a-SiO2 surface at a coverage of 4.1 OH/nm², band of the bend of OH bonded to Si (mixed with the Si-O stretch of OH bonded to Si; the higher in wavenumber of 2 such; one mode per cell) at the reacting site before the step O-H* + O-SiCl3* → (O)2SiCl2* + HCl (earlier: SiCl4 binds at O-H and loses Cl as HCl), simulation cell of 1.5 nm² by DFT (PBEsol) (remark: such values missed their lab check in r2SCAN+rVV10; one small patch, and a learned potential made the glass) => vibrational frequency in the harmonic approximation 1049 cm^-1
a-HfO2 with OH coverage of 6.7 nm⁻², surface Hf atom (bonded to 6 O, and to O of the adsorbate; 3.3 Å below the adsorbate-free surface's top heavy atom) beside intact adsorbed Co(CO)3(NO), adsorbed at a surface density of 0.84 × 10¹⁴ per cm² by HSE06 ΔSCF on r2SCAN+rVV10 geometries (remark: its lab check passed, but had no case like this; one small patch, and a learned potential made the glass; its calibration, in a metal, may not carry over; less sure, as electrons probably drifted into a level that the hole pulls down; less sure for a transition metal in a compound) => EB(Hf 4f7/2) (adsorbate-free surface E_vac = 0, calibrated to one experimental line) 20.83 eV
bond-breaking step MoO2I2* → MoO2I* + iodine adatom on molybdenum (110) with a preadsorbed CH3 density of 7.1 nm⁻², A = 1.12 nm² by r2SCAN+rVV10//rev-vdW-DF2 (remark: the same calculation in rev-vdW-DF2 missed its lab check on clean surfaces' barriers; the barrier may be too high, as the path starts above the reactants' lowest state; the saddle has no imaginary mode on a rigid slab; DFT didn't follow the whole path) => transition-state energy relative to the adsorbed reactant 0.98 eV, transition-state level on the energy profile, with the gas-phase reactant as zero -2.99 eV, transition-state energy relative to that on the clean surface, both referenced to the gas phase 3.63 eV
La2Si2O7 in non-crystalline form, one triplet O2 molecule, most stable location in one simulation box, center-to-nearest-atom distance in undisturbed glass: 2.35 Å, shortest O···O contact: 2.45 Å by r2SCAN+rVV10 (remark: not checked against measurements; a learned potential made the glass; the search can miss sites where the gas takes an electron or reacts) => binding energy of the dissolved species in the host (free gas as zero, negative if bound) 0.28 eV, ΔZPE of dissolution 0.06 eV
V_O–H pair near the amorphous HfO2/1L MoS2 heterointerface, 1.1 angstroms inside the HfO2 (amorphous) from interface 1 by HISS (remark: one site in one model; shallow levels aren't counted; the passivant doesn't stay bonded at the defect; includes a wider rearrangement of the stack) => stable net charge for a Fermi energy anywhere between the band edges of the MoS2 monolayer 3 e
wurtzite BeO (space group P63mc), Gd on Be's site, in the growth that favours it most, with chemical potentials relative to the elements of -0.68 eV for Gd and -0.16 eV for Be by r2SCAN with HSE06 band edges (remark: an unsure finite-size correction; the guest's 4f shell is frozen; not checked against measurements) => ΔEf(q = -3) with the Fermi energy at the VBM 33.95 eV, ΔEf(q = -4) with the Fermi energy at the VBM 44.15 eV, ΔEf(q = -5) with the Fermi energy at the VBM 53.65 eV
otherwise H-covered Si(001)-2×1, reaction Ge2H5* + H* → GeH2* + GeH4(g) (elimination from an adsorbed fragment; the group's GeH3 leaves with the other site's H, and its Ge atom bonds to that site) at the two atoms of one dimer (Si-Ge2H5 and Si-H), 2.36 nm² cell by HSE06-D3(BJ)//r2SCAN+rVV10 (remark: not checked against measurements; a higher saddle may lie on the way; other bonds change too; the saddle covers only part of the step) => reverse energy barrier, maximum climb from a local minimum to a saddle point 1.22 eV
oxidative attack of H2O2 on the Si–Si bond of the SiGe model cluster SiF3-Si(SiH3)2GeH3 in aqueous solution, with 3 extra water molecules treated explicitly, 1 mol L⁻¹ etchant, oxidation via a multistep mechanism by ωB97M-V/C-PCM//B3LYP-D4 (remark: this method missed its lab check) => Gibbs free energy of the reactant complex relative to the separated reactants at 25 °C 29.9 kJ/mol, activation free energy ΔG‡ from the isolated reactants to TS1 at 25 °C (H transfer with formation of the Si-O bond) 44.0 kJ/mol, Gibbs energy of the addition intermediate at 25 °C measured from the isolated reactants 41.9 kJ/mol, ΔG(TS2) vs. separated reactants (Si–O formation, Si–Si and O–O scission, H transfer, 25 °C) 69.1 kJ/mol, relative Gibbs energy of the post-reaction complex (25 °C, separated reactants as zero) -475.4 kJ/mol